First-principles data

| crystal | case | functional | remark | initial-state O 1s binding-energy shift (relative to its element's mean in the defect-free film) [eV] | initial-state O 1s binding-energy shift (relative to the same atom without the defect) [eV] |
|---|---|---|---|---|---|
| non-crystalline InGaZnO4 formed by cooling at 270 kelvin per picosecond | O atom (neighbours Ga at 1.90 Å (which has 4 O), Ga at 1.95 Å (4 O), Zn at 2.09 Å (4 O), In at 2.27 Å (2 O); 2.98 Å from the defect) at an O vacancy holding one H (charge -1; as H on metal; the missing O was bonded to 2 In and 2 Zn; nearest metals Zn at 1.7 Å, Zn at 1.9 Å, In at 2.7 Å, In at 2.7 Å and Ga at 3.2 Å) | r2SCAN | not checked against measurements; a learned potential made the glass; metals trap two of the electrons, and in HSE06 such forms are almost never as stable as charge +1; includes a lasting rearrangement of the glass; without the cell's charged background, about 0.2 eV higher per unit of positive charge; with the core hole its sign may differ | 0.70 | 0.77 |
| amorphous oxide with a metal composition of In:Ga:Zn = 3:2:1 | O atom (bonded to 2 In and 1 Ga; 3.26 Å from the defect) at an O vacancy (charge 0; the missing O was bonded to 2 In and 1 Ga; nearest metals In at 1.8 Å, In at 2.3 Å, Ga at 2.6 Å, Ga at 3.0 Å and Ga at 3.3 Å) | r2SCAN | not checked against measurements; a learned potential made the glass; it may ionize in a larger cell; with the core hole its sign may differ | -0.27 | 0.16 |
| amorphous oxide with a metal composition of In:Ga:Zn = 3:1:1 | O atom (neighbours Ga at 1.85 Å (which has 3 O), Zn at 2.03 Å (5 O), In at 2.26 Å (6 O), In at 2.33 Å (5 O); 2.81 Å from the defect) at an O vacancy holding one H (charge +1; as H on metal; the missing O was bonded to 2 In, 1 Ga and 1 Zn; nearest metals Ga at 1.9 Å, In at 2.4 Å, In at 2.5 Å, Zn at 2.6 Å and In at 3.4 Å) | r2SCAN | not checked against measurements; a learned potential made the glass; without the cell's charged background, about 0.2 eV higher per unit of positive charge; with the core hole its sign may differ | 0.06 | 0.47 |
| amorphous oxide with a metal composition of In:Ga:Zn = 4:2:3 | O atom (bonded to 2 In and 1 Zn; 4.00 Å from the defect) at interstitial H (charge -1; as a hydroxyl; nearest metals In at 2.3 Å, Zn at 2.5 Å, In at 2.6 Å, Zn at 2.8 Å and In at 2.9 Å) | r2SCAN | not checked against measurements; a learned potential made the glass; metals trap two of the electrons, and in HSE06 such forms are almost never as stable as charge +1; includes a lasting rearrangement of the glass; without the cell's charged background, about 0.2 eV higher per unit of positive charge; with the core hole its sign may differ | -0.62 | -0.45 |